Compound	Case	Functional	Remark	Result
amorphous InGaZnO4 (cooled at 3 K/ps)	O atom (bonded to 1 In, 1 Ga and 2 Zn; 3.73 Å from the defect) at interstitial H (charge -1; as a hydroxyl; nearest metals Zn at 2.3 Å, Zn at 2.5 Å, In at 2.6 Å, In at 2.6 Å and Ga at 3.0 Å)	LAK on r2SCAN geometries	such values missed their lab check; a learned potential made the glass; it may ionize in a larger cell; metals trap two of the electrons, and in HSE06 such forms are almost never as stable as charge +1	oxygen-17 quadrupolar coupling C_Q -3.46 MHz
amorphous oxide with a metal composition of In:Ga:Zn = 4:2:3	O atom (bonded to 1 In and 3 Zn; 3.99 Å from the defect) at interstitial H (charge +1; as a hydroxyl; nearest metals Ga at 2.3 Å, Zn at 2.4 Å, Ga at 2.8 Å, In at 3.1 Å and Zn at 3.2 Å)	r²SCAN	such values missed their lab check; a learned potential made the glass	oxygen-17 quadrupolar coupling C_Q -1.25 MHz; asymmetry parameter η of the electric field gradient tensor 0.55